Calculated properties

With DFT-r2SCAN, we obtain for palladium-site antimony in orthorhombic Pd2Ta in Immm (1 in 18) a substitution energy of 0.79 eV.